[r²SCAN+rVV10] hydroxylated (0001) surface of α-Al2O3 with a bridging OH density of 15.3 nm⁻², O atom (bonded to C and Al; accepting an H bond from O; one of 3 alike) of intact adsorbed Al(OMe)3, adsorbed at an areal density of 0.73/nm²: bond length O-C = 1.41 Å, bond length O-Al = 1.74 Å, hydrogen-bond length from H to its acceptor (accepted from O) = 1.99 Å, height above the adsorbate-free surface's top heavy atom = 2.4 Å